Computed values

- CdS (P4_2/mnm), (110) surface plane, 17.5 Å slab: HSE06 electron affinity 4.76 eV [experiment: CdS (P63mc): electron affinity = 4.5 eV (n-type)]
- Tl2HSBr, (100) surface slab, ~12 Å thick, indexed on the ordered crystal's axes, outermost Tl replaced by In: GGA-PBEsol electron affinity 3.16 eV
- GaAl3As3Sb (P3m1), (11-20) surface, 10.2 Å film: TPSS electron affinity 3.90 eV
- Ba2InO3F (P4/nmm), (100) surface, 6.2 Å film: optPBE-vdW electron affinity 2.89 eV
- IrPTe (Pca21), (010) surface, 18.2 Å film: HSE06 electron affinity 4.09 eV
- Pb2HgO2Cl2 (C2/m), 2D form, 1 layer thick: HSE03 electron affinity 2.76 eV
- CsBr3 (R-3m), (11-20) surface, 6.4 Å film: HSE06 electron affinity 4.08 eV
- Rb2LiVS4 (Fddd), (010) surface, 13.0 Å film: HISS electron affinity 3.27 eV
- KNaPdS2 (Cmc2_1), (010) surface plane, 22.0 Å slab: r²SCAN electron affinity 3.36 eV
- KRhSe2 (P-3m1), (10-10) surface plane, 9.9 Å slab: TASK electron affinity 3.08 eV
- Hf2CN4 (P-3m1), (10-11) surface plane, 8.5 Å slab: HISS+SOC electron affinity 2.14 eV
- AgAs2 (P2_1/c), (001) surface plane, 11.6 Å slab: mTASK electron affinity 4.49 eV
- SnAs, 2D form: r2SCAN+SOC electron affinity 4.09 eV
- Li2S (Pnma), (010) surface, 7.5 Å film: GGA-PBEsol electron affinity 1.75 eV
- HfZrSnS6 (R3), 2D form, number of layers: 3: HSE06+D3 electron affinity 5.69 eV
- ordered Cs0.2Rb0.8Br (I4/mmm), (110) surface plane, 10.4 Å slab: HSE06 electron affinity 1.24 eV
- ordered Cd0.5Zn0.5S0.5Se0.5 (Pm), (010) surface plane, 18.1 Å slab: vdW-DF-cx electron affinity 4.09 eV
- ordered In0.2Ga0.8As0.8Sb0.2 (Imm2), (100) surface plane, 6.2 Å slab: HSE06 electron affinity 4.54 eV
- Na2PdH6 (Fm-3m), (111) surface plane, 16.7 Å slab: r2SCAN-L electron affinity 2.60 eV
- In5PAs2Sb2 (Imm2), (100) surface, 6.6 Å film: HISS+SOC electron affinity 4.36 eV
- In6TeS2Se3 (Cm), 2D form, number of layers: 2: HISS (remark: doubtful) electron affinity 4.08 eV
- Pb2SnS3 (Pmmn), (001) surface, 11.8 Å film: HSEsol electron affinity 3.15 eV
- InCrS3, neutral vacancy on the In sublattice (VIn) in a sheet, 20 atoms per supercell: r2SCAN+rVV10 (remark: doubtful) electron affinity 6.44 eV
- ordered GaP0.75Sb0.25 (I-42m), (100) surface plane, 14.0 Å slab: optPBE-vdW electron affinity 4.57 eV